Ag3O4 [P21/c, no. 14] by r2SCAN -> density 7.04 g/cm³, energy above competing phases 45 meV/atom, cohesive energy 2.95 eV/atom, states at Fermi level 0.38 per eV per atom
In2HgPtRa [I4mm, no. 107] by r2SCAN+rVV10 -> volume 27.0 Å³/atom